Calculated properties

[DFT (PBEsol)] C11b Ni2Ta (110), 4.5 Å film: workfunction = 4.25 eV
[PBE+D3(BJ)] 2H-LaBr2, 2D form, 2 layers: workfunction = 4.05 eV
[DFT (PBE)] rutile-type RuO2 (100), 11.2 Å film: workfunction = 5.65 eV [experimental value: RuO2 (P42/mnm): work function 4.9 eV]
[r2SCAN meta-GGA] ZrNbCN (110) (P4/mmm), 6.7 Å film: workfunction = 2.76 eV
[r2SCAN meta-GGA] CuCo (001) (P2/m), 18.2 Å film: workfunction = 4.89 eV
[DFT (PBEsol)] RhAl3 (P4/mmm), (110) surface, 6.0 Å film: workfunction = 4.58 eV
[r2SCAN meta-GGA] Al2Ru4NbTi (10-10) (R-3m), 6.3 Å film: workfunction = 4.19 eV
[HSE06 hybrid DFT] PNbS4 (100) (I-4), 14.1 Å film (remark: doubtful: the cells may differ in a second way, such as a distortion that only some of them made, so their differences needn't come from the stated change): workfunction = 5.63 eV
[SCAN] dhcp Al (0001), 7.1 Å film: workfunction = 3.85 eV [experimental value: Al (fcc, Fm-3m): work function 4.2 eV (photoelectric)]
[DFT (PBE)] MnP-type NiGe (100), 13.5 Å film: workfunction = 4.59 eV
[DFT (PBEsol)] Ag3Au (11-20) (R-3m), 5.8 Å film: workfunction = 4.50 eV
[PBE+rVV10L] Al5Ga (100) (C2/m), 12.0 Å film: workfunction = 4.25 eV
[DFT (PBEsol)] SnCu2Mg2Sb (100) (Pmn21), 6.5 Å film: workfunction = 4.18 eV
[rev-vdW-DF2] H2CoO2 (P-3m1), 2D form, 3 layers: workfunction = 2.25 eV
[DFT (PBE)] NbPS (Immm), (001) surface, 11.9 Å film: workfunction = 5.18 eV
[DFT (PBE)] FeMo2 (001) (Fmmm), 12.9 Å film: workfunction = 4.91 eV
[DFT (PBEsol)] AlCo, (110)-oriented film, about 10 Å thick: workfunction = 4.95 eV
[DFT (PBE)] Ni (311), 5.2 Å film: workfunction = 4.21 eV [experimental value: Ni (fcc, Fm-3m): work function 5.15 eV]
[DFT-LDA] NiCoSi4 (001) (C2/m), 6.4 Å film: workfunction = 5.18 eV
[DFT (PBE)] AlNi2As (100) (Pmn21), 7.0 Å film: workfunction = 4.64 eV
[DFT (PBEsol)] Li2BaGa2 (I4/mmm), (100) surface, 4.9 Å film: workfunction = 2.49 eV
[DFT (PBE)] Cu2InAl3 (Fmm2), (110) surface, 6.6 Å film: workfunction = 4.35 eV
[DFT-LDA] rock-salt ZrN (001) (Fm-3m), 11.4 Å film: workfunction = 2.70 eV [experimental value: ZrN (Fm-3m): work function 3.9 eV]
[DFT (PBEsol)] WNbCN (11-20) (P3m1), 7.3 Å film: workfunction = 4.39 eV